Calculated properties

Formula, System, Functional, Remark, Quadrupole coupling C_Q of ⁷¹Ga [MHz], Field-gradient asymmetry η
a-InGaZnO4, "Ga atom (bonded to 4 O; 3.99 Å from the defect) at interstitial H (charge -1; as H on metal; nearest metals In at 1.7 Å, Ga at 1.9 Å, Ga at 2.9 Å, In at 3.4 Å and In at 3.5 Å)", r2SCAN, such values missed their lab check; a learned potential made the glass; usually not the lowest form at this charge, 9.5, 0.79
"amorphous multicomponent oxide with In, Ga and Zn cations in a mole ratio of 1:2:1", "Ga atom (with a share of the trapped electrons; neighbours O at 1.84, 1.91 and 1.97 Å; nearest metal In at 2.55 Å; 2.6 Å from the defect) at an O vacancy holding one H (charge -1; as H on metal; the missing O was bonded to 1 In, 1 Ga and 1 Zn; nearest metals In at 2.0 Å, Zn at 2.1 Å, Ga at 2.6 Å, Ga at 3.2 Å and Zn at 3.5 Å)", r2SCAN, "such values missed their lab check; a learned potential made the glass; metals trap two of the electrons, and in HSE06 such forms are almost never as stable as charge +1; includes a lasting rearrangement of the glass", 27.2, 0.18